Calculated properties

1. rutile magnesium fluoride (P42/mnm), W-for-Mg substitution, with the pure elements as reservoirs: rev-vdW-DF2 with HSE06 band edges (remark: not checked against measurements) energy of defect formation with the Fermi level at the gap centre 6.85 eV, most stable charge state with the Fermi level at midgap 1 e
2. aqueous cleavage of the Si-As bond of Si(OH)3-AsH2 (a cluster model of arsenic-doped silicon) by F⁻, 3 further explicit waters, etchant at 1 mol/L, associative path: PBE0-D3(BJ)/SMD//B3LYP-D4 (remark: this method missed its lab check) maximum Gibbs energy rise from the reactants or any minimum to a later transition state at 25 °C 45.9 kJ mol⁻¹, log10 k (Eyring, per bond, k in s⁻¹, 25 °C, 1 M etchant) 4.8
3. OH⁻-induced splitting of Sn(OH)2F-OSn(OH)3 (SnO2 model cluster) at its Sn–O bond under aqueous conditions, 3 further explicit waters, etchant at 1 mol/L, hydrolysis: PBE0-D3(BJ)/SMD//B3LYP-D4 (remark: this method missed its lab check; includes the metal's uptake of water; the metal may hold too few waters; forms with a further bridge, which can be much lower, were left out) Gibbs free energy of the reactant complex relative to the separated reactants at 25 °C -134.5 kJ mol⁻¹, ΔG_TS relative to the free reactants for Sn–O bond scission at 25 °C -92.3 kJ mol⁻¹, ΔG of the product complex vs. separated reactants (25 °C) -114.6 kJ mol⁻¹
4. amorphous 2:2:1 indium-gallium-zinc oxide, In atom (with a share of the trapped electrons; neighbours O at 2.13, 2.21, 2.25, 2.37 and 2.45 Å; nearest metal Ga at 2.59 Å; 3.74 Å from the defect) at interstitial H (charge -1; as a hydroxyl; nearest metals Zn at 2.3 Å, Zn at 2.4 Å, Ga at 2.7 Å, Zn at 2.7 Å and Ga at 2.7 Å): DFT (r2SCAN) (remark: not checked against measurements; a learned potential made the glass; the structure isn't a minimum in HSE06; metals trap two of the electrons, and in HSE06 such forms are almost never as stable as charge +1; without the cell's charged background, about 0.2 eV higher per unit of positive charge; with the core hole its sign may differ) ΔE_B(In 1s, initial state) with respect to the pristine-film In average 0.09 eV, initial-state chemical shift of the In 1s XPS binding energy from the same atom's defect-free value 0.19 eV
5. O at an interstitial site in amorphous In-Ga-Zn oxide (In:Ga:Zn = 2:1:2 at. ratio), at a site where it rests at charge 0 as a peroxide ion, with O bonded to Ga at 2.05 Å, In at 2.24 Å, and O bonded to Ga at 1.91 Å, In at 2.21 Å: DFT (r2SCAN) (remark: a learned potential made the glass; not checked against measurements, and a related check on crystals missed; the RPA puts such levels lower in energy; one site in one model) (2−/0) thermodynamic transition level below the conduction band edge 0.52 eV
6. CoCp(CO) adsorbed on Co/Si-terminated CoSi(100): rev-vdW-DF2 (remark: this method missed its lab check; some starts fell apart, so it may be short-lived) formation energy (reference phases: Co(s), CH4(g), H2O(g), H2(g)) 5.59 eV
7. the gas-phase dissociation MoO2I2⁻ → MoO2I⁻ + I: ωB97M-V//ωB97X-D3(BJ) (remark: not checked against measurements; unsure, as CCSD(T) disagrees) dissociation energy D_0 2.94 eV
8. amorphous 2:1:1 indium-gallium-zinc oxide, O atom (bonded to 1 In and 2 Zn; 2.18 Å from the defect) at an O vacancy (charge +2; the missing O was bonded to 1 In, 1 Ga and 2 Zn; nearest metals Zn at 1.9 Å, In at 2.4 Å, Zn at 2.8 Å, Ga at 2.8 Å and Ga at 3.6 Å): DFT (r2SCAN) (remark: not checked against measurements; a learned potential made the glass; includes a lasting rearrangement of the glass; without the cell's charged background, about 0.2 eV higher per unit of positive charge; with the core hole its sign may differ) ΔE_B(O 1s, initial state) with respect to the pristine-film O average -0.17 eV, initial-state chemical shift of the O 1s XPS binding energy from the same atom's defect-free value 0.19 eV
9. initially bare Mo(100), after adsorbing 7.6 Cl per nm², removal of one surface atom as MoCl5(g), 0.79 nm² cell: rev-vdW-DF2//r2SCAN+rVV10 (remark: not checked against measurements; an upper bound; r2SCAN+rVV10's magnetism here may be an artefact) E_removal (easiest site found, any ligands from the surface) 10.46 eV
10. Cu (copper) (Fm-3m), Zn substituting for Cu at the unstable stacking fault for 1/2[1-10] slip on (110): DFT (r2SCAN) zinc Bader net charge at the nearest site to the fault plane 0.22 e, shortest interatomic distance from Zn at the site adjacent to the fault plane (closest site) 2.345 Å, Bader charge on Zn in the bulk-like region far from the fault 0.24 e, Zn nearest-neighbour distance far from the fault plane 2.543 Å, relaxation volume Ω_rel in the bulk-like region distant from the fault 1.8 Å^3
11. OH⁻ attack on Si(SiH3)3–F (molecular model of silicon after a halogen etch) in water with rupture of the Si–F bond, 3 further explicit waters, etchant at 1 mol/L, associative path: r2SCAN-D4/SMD//B3LYP-D4 (remark: this method missed its lab check; rough, as its top isn't a saddle) maximum Gibbs energy rise from the reactants or any minimum to a later transition state at 25 °C 21.9 kJ mol⁻¹, log10 k (Eyring, per bond, k in s⁻¹, 25 °C, 1 M etchant) 8.9
12. amorphous Zr2Al2O7, reaction Zr-O + H2O → Zr-OH + H-O of one molecule with one Zr-O bond, at one 2.28 Å bond picked as typical, with the attacked Zr bonded to 8 O, and the leaving O to 2 Al and 2 Zr at angles of 99°, 102° and 135° to the bond, at the transition state: r2SCAN+rVV10 (remark: a learned potential made the glass; other bonds change too; the highest of 2 saddles; the attacked bond doesn't fully break; a higher saddle may lie on the way) interatomic distance from the attacked Zr center to the leaving-group O 2.57 Å, r(Zr_attacked–O_molecule) 2.14 Å, O(molecule)–H(transferred) distance 1.11 Å, distance between the leaving O and the transferred H 1.27 Å
13. the fourth transition state in the aqueous cleavage of the Si-O bond of Si(OSiH3)(OH)2-OSiH3 (a cluster model of SiO2) by HF with HCl, 3 further explicit waters, etchant at 1 mol/L, its parts already together, associative path; at this point: Si-O breaks: ωB97M-V/SMD//B3LYP-D4 Wiberg index of the scissile Si–O bond to the leaving group 0.22, net atomic charge of the silicon centre from intrinsic atomic orbitals 1.95 e, leaving-oxygen IAO charge -0.86 e
14. HfSiO4 (hafnium orthosilicate) (I41/amd), O vacancy adjacent to a H interstitial, in its lowest form at each charge: hybrid DFT (HSE06) (remark: not checked against measurements) (3−/2−) thermodynamic transition level above the valence band edge 6.52 eV, shift per unit pressure of the (-2/-3) defect level measured from the valence band edge, E_T − E_V 19 meV/GPa, pressure derivative of the (-2/-3) level depth below the conduction-band minimum 6 meV/GPa
15. amorphous WO3 with an OH density of 4.1 nm⁻², as a model of native W oxide, reaction C3H9OSi* + H* → C3H10OSi at a full inhibitor layer of (dimethylamino)trimethylsilane (bound by SiMe3(NMe2) + H* → SiC3H9* + C2H7N; 2.7 per nm²), 1.46 nm² cell: ωB97M-V//r2SCAN+rVV10 (remark: r2SCAN+rVV10 missed its lab check on layers' densities and losses; one patch of a glass that a learned potential made) reaction energy with products at infinite separation 2.91 eV
16. amorphous 1:3:6 indium-gallium-zinc oxide, O atom (bonded to 2 In and 1 Zn; 2.92 Å from the defect) at an O vacancy holding one H (charge +1; as H on metal; the missing O was bonded to 2 In, 1 Ga and 1 Zn; nearest metals In at 1.8 Å, Zn at 2.2 Å, Ga at 2.2 Å, In at 2.5 Å and Zn at 3.4 Å): DFT (r2SCAN) (remark: not checked against measurements; a learned potential made the glass; includes a lasting rearrangement of the glass; without the cell's charged background, about 0.2 eV higher per unit of positive charge; with the core hole its sign may differ) ΔE_B(O 1s, initial state) with respect to the pristine-film O average -0.57 eV, initial-state chemical shift of the O 1s XPS binding energy from the same atom's defect-free value -0.23 eV